First-principles data

In experiments on Ta2Al (P42/mnm), the formation enthalpy is -34.2 kJ/mol (298 K, Knudsen effusion mass spectrometry). Within r2SCAN+SOC, sigma-phase Ta2Al is found to have a formation energy of -0.30 eV atom⁻¹.
orthorhombic Co2PtNi intermetallic (Pmmm) was studied in LAK (remark: doubtful: it includes the strain energy of another functional's geometry), where its formation energy equals -0.09 eV atom⁻¹.
Within SevenNet-l3i5+D3(BJ) (machine-learned potential), orthorhombic PbGeO4 (Cmmm) is found to have a formation energy of -1.21 eV atom⁻¹.
Within PBE+D4, KMgLuH6 (P3m1) (remark: doubtful: it includes the strain energy of another functional's geometry) is found to have a formation energy of -0.19 eV atom⁻¹.
monoclinic hafnium tungsten tantalum silicide (HfWTa2Si4) (Pm) was studied in revTPSS (remark: doubtful: it includes the strain energy of another functional's geometry), where its formation energy equals -0.51 eV atom⁻¹.
Within r²SCAN, hexagonal scandium aluminum nitride (Sc5Al3N8) (P-6m2) (P-6m2 chemical order, 25% hetero-pairs) is found to have a formation energy of -1.81 eV atom⁻¹.
Within AM05, monoclinic indium silver sulfide (In3Ag5S4) (Cm) (remark: doubtful: it includes the strain energy of another functional's geometry) is found to have a formation energy of 0.01 eV atom⁻¹.
Within DFT-LDA, monoclinic BiVSe2Te2 (P2/m) (remark: doubtful: it includes the strain energy of another functional's geometry) is found to have a formation energy of -0.26 eV atom⁻¹.